First-principles data

Calculations on orthorhombic Zn₃Pd₈P₂ in No. 65 with r2SCAN yield a Pd 4d projected DOS at the Fermi level (states/eV per Pd atom) of 0.16, a Zn 3d projected DOS at the Fermi level (states/eV per Zn atom) of 0.005 and a P 3p projected DOS at the Fermi level (states/eV per P atom) of 0.39. With r²SCAN+rVV10, we obtain for hexagonal Nb₃Te₄ in No. 176 a Nb 4d projected DOS at the Fermi level (states/eV per Nb atom) of 0.80, a Te 5s projected DOS at the Fermi level (states/eV per Te atom) of 0.006 and a Te 5p projected DOS at the Fermi level (states/eV per Te atom) of 0.21. With r2SCAN, we obtain for tetragonal CuCo₈ in No. 139 a Co 3d projected DOS at the Fermi level (states/eV per Co atom) of 0.57 and a Cu 3d projected DOS at the Fermi level (states/eV per Cu atom) of 0.15. Calculations on Mg3Ni2Si4 in C2/m with r2SCAN yield a Ni 3d projected DOS at the Fermi level (states/eV per Ni atom) of 0.45 and a Si 3p projected DOS at the Fermi level (states/eV per Si atom) of 0.44. With r2SCAN, we obtain for LaRh2Bi2 in P21/m a La 5d projected DOS at the Fermi level (states/eV per La atom) of 0.67, a La 4f projected DOS at the Fermi level (states/eV per La atom) of 0.11, a Rh 4d projected DOS at the Fermi level (states/eV per Rh atom) of 0.64, a Bi 6s projected DOS at the Fermi level (states/eV per Bi atom) of 0.051 and a Bi 6p projected DOS at the Fermi level (states/eV per Bi atom) of 0.41. With r2SCAN, we obtain for half-Heusler BiIrHf a Hf 5d projected DOS at the Fermi level (states/eV per Hf atom) of 0.012, an Ir 5d projected DOS at the Fermi level (states/eV per Ir atom) of 0.00, a Bi 6s projected DOS at the Fermi level (states/eV per Bi atom) of 0.00 and a Bi 6p projected DOS at the Fermi level (states/eV per Bi atom) of 0.002. With r2SCAN, we obtain for tetragonal Au₂Sr₄N in No. 139 a Sr 4d projected DOS at the Fermi level (states/eV per Sr atom) of 0.39, an Au 5d projected DOS at the Fermi level (states/eV per Au atom) of 0.020 and a N 2p projected DOS at the Fermi level (states/eV per N atom) of 0.18. With r2SCAN, we obtain for monoclinic Pt₃Pd₂B₂ in No. 12 a Pd 4d projected DOS at the Fermi level (states/eV per Pd atom) of 0.25, a Pt 5d projected DOS at the Fermi level (states/eV per Pt atom) of 0.34 and a B 2p projected DOS at the Fermi level (states/eV per B atom) of 0.23.